Computed values

| Formula | Space group | Case | Theory | Work function [eV] |
|---|---|---|---|---|
| TiPd2In | No. 194 | (11-20) slab, 8.7 Å slab | LDA | 4.2 |
| MnAl2Ge | - | film with its surfaces parallel to the (001) planes, slab thickness of about 8 Å, indexed in the ordered cell, Al atoms nearest the surface replaced with In | BEEF-vdW | 4.4 |
| Mg2La3Au3Sn | No. 38 | (010) slab, 13.1 Å slab | HISS | 3.0 |
| AgCu2Al | No. 59 | (100) slab, 12.9 Å slab | GAM | 4.6 |